Compound  System  Method  Remark  Initial-state O 1s binding-energy shift (relative to its element's mean in the defect-free film) [eV]  Initial-state O 1s binding-energy shift (relative to the same atom without the defect) [eV]
InGaZnO4 in the amorphous phase  O atom (neighbours Zn at 1.94 Å (which has 4 O), Zn at 1.98 Å (4 O), Zn at 2.02 Å (5 O), Zn at 2.06 Å (4 O); 3.24 Å from the defect) at an O vacancy holding one H (charge -1; as H on metal; the missing O was bonded to 2 Ga and 1 Zn; nearest metals Ga at 1.9 Å, Zn at 2.5 Å, Ga at 2.9 Å, Ga at 3.1 Å and In at 3.6 Å)  r2SCAN  not checked against measurements; a learned potential made the glass; metals trap two of the electrons, and in HSE06 such forms are almost never as stable as charge +1; includes a lasting rearrangement of the glass; without the cell's charged background, about 0.2 eV higher per unit of positive charge; with the core hole its sign may differ  -0.52  -0.65